First-principles data

r2SCAN+U gives SrV6O11 [Cc] a computed energy gap of 0.38 eV.
DFT-r2SCAN gives BaFe$_{2}$P$_{2}$ [I4/mmm] a minimum Fe–P interatomic distance of 2.31 Å and a minimum Ba–P interatomic distance of 3.37 Å.